Relaxed structures from a DFT study of the reaction I2* → 2 I* on Si-terminated MnP-type RhSi(011) (axes b < a < c) precovered with 17.7 F per nm²

They can include metastable forms and reference structures, such as a clean host or a free molecule. Learned potentials proposed many of the starting structures, and made any amorphous part.

A slab (F28Rh48Si48), relaxed in rev-vdW-DF2 with the first 48 atoms held:
124
Lattice="13.2151 0 0 -5.5688 11.9845 0 0 0 27.5" pbc="T T F"
Si 12.645 1.027 6
Si 5.431 1.414 6
Si 7.949 4.023 6
Si 0.735 4.41 6
Si 3.253 7.019 6
Si 9.255 7.406 6
Si -1.443 10.016 6
Si 4.559 10.403 6
Rh 10.353 0.718 6.726
Rh 1.421 2.201 6.726
Rh 5.657 3.714 6.726
Rh 9.94 5.197 6.726
Rh 0.961 6.71 6.726
Rh 5.244 8.194 6.726
Rh -3.735 9.707 6.726
Rh 0.548 11.19 6.726
Rh 3.475 0.243 6.992
Rh 7.711 1.756 6.992
Rh -1.221 3.239 6.992
Rh 3.015 4.752 6.992
Rh 7.298 6.235 6.992
Rh -1.681 7.748 6.992
Rh 2.602 9.231 6.992
Rh 6.838 10.744 6.992
Si 3.701 2.543 7.718
Si 9.702 2.93 7.718
Si -0.995 5.539 7.718
Si 5.006 5.926 7.718
Si 7.524 8.535 7.718
Si 0.31 8.922 7.718
Si 2.828 11.531 7.718
Si -4.386 11.918 7.718
Si 0.161 2.173 8.795
Si 6.162 2.559 8.795
Si 8.68 5.169 8.795
Si 1.466 5.556 8.795
Si 3.984 8.165 8.795
Si -3.23 8.552 8.795
Si -0.712 11.161 8.795
Si 5.289 11.548 8.795
Rh 6.848 0.35 9.521
Rh 11.084 1.863 9.521
Rh 2.152 3.346 9.521
Rh 6.388 4.859 9.521
Rh -2.544 6.343 9.521
Rh 1.692 7.856 9.521
Rh 5.975 9.339 9.521
Rh -3.004 10.852 9.521
Rh -0.957 8.906 9.678
Rh 4.229 1.394 9.774
Rh 8.442 2.921 9.774
Rh -0.483 4.401 9.769
Rh 3.737 5.918 9.775
Rh 8.054 7.41 9.767
Rh 3.364 10.386 9.767
Rh 7.561 11.888 9.82
Si 1.954 1.077 10.436
Si 5.776 7.085 10.446
Si 1.077 10.065 10.395
Si 9.126 0.734 10.507
Si 4.415 3.732 10.52
Si 10.447 4.112 10.486
Si -0.284 6.752 10.501
Si 8.372 9.726 10.648
Si 11.655 0.624 11.646
Si 0.745 3.408 11.602
Si 6.965 3.641 11.611
Si 9.266 6.356 11.649
Si 2.167 6.63 11.644
Si 4.616 9.287 11.598
Si 5.437 0.304 11.653
Rh 7.481 1.349 12.131
Rh 11.691 2.94 12.104
Rh 6.965 5.929 12.129
Rh -1.955 7.43 12.109
Rh 2.29 8.93 12.09
Rh -2.396 11.794 12.062
Rh 2.76 4.387 12.167
Rh 0.66 1.174 12.299
Rh 4.396 7.019 12.282
Rh -0.215 10.033 12.313
Rh 9.194 4.152 12.382
Rh 0.226 5.639 12.42
Rh 6.664 10.318 12.361
Rh 4.127 11.653 12.435
Rh 5.029 2.657 12.477
Rh 8.7 8.552 12.562
Si -2.46 9.541 12.974
F 3.096 2.195 13.831
F 6.833 7.775 13.981
Si 9.839 1.164 14.236
F 10.808 4.955 14.215
Si -2.207 6.596 14.249
F -4.062 11.76 14.168
F 11.125 2.191 14.26
F 8.641 2.297 14.268
Si 5.598 8.941 14.339
F 0.766 2.34 14.439
Si 1.972 3.458 14.352
Si 5.659 3.869 14.386
F 7.034 4.754 14.409
F 4.532 7.646 14.398
F 4.289 10.008 14.354
Si 7.797 10.847 14.402
Si 0.369 10.933 14.37
F 1.805 11.709 14.375
F 0.924 4.766 14.576
F -2.276 9.686 14.589
F 4.579 5.013 14.701
F 4.936 0.091 14.878
F 1.831 7.553 14.947
F 9.667 7.037 15.012
F -1.015 6.812 15.281
F 6.919 11.845 15.29
F 8.403 9.741 15.374
F 5.791 2.918 15.646
F 0.492 9.89 15.566
F 9.797 0.548 15.69
F 2.643 3.55 15.792
F 5.981 9.147 15.87
Si 2.171 7.59 16.5
F 3.076 6.351 16.837
F 2.96 8.912 16.815
F 0.854 7.524 17.348
